Computed values

amorphous oxide of Ga and Zn in the atomic ratio 1:1, Ga atom (neighbours O at 1.82, 1.83, 1.88 and 1.88 Å; nearest metal Ga at 3.01 Å; 4.22 Å from the defect) at an O vacancy (charge +1; the missing O was bonded to 2 Ga and 2 Zn; nearest metals Ga at 1.9 Å, Zn at 1.9 Å, Zn at 2.5 Å, Zn at 3.0 Å and Ga at 3.1 Å) / LAK on r2SCAN geometries (remark: a learned potential made the glass; this form is never the stable one in HSE06) / s-like net spin within the atom's PAW radius 0.004 electrons / on-site p spin magnetisation within the PAW radius 0.005 electrons / d-orbital spin population in the atom's PAW sphere 0.002 electrons